Computed values

crystal  symmetry  method  absorption of a small sphere in water (400 to 700 nm) [μm²/μm³]  absorption of a small sphere in water (700 to 1350 nm) [μm²/μm³]
RuBiAsO  P4/nmm  r2SCAN  14  3.7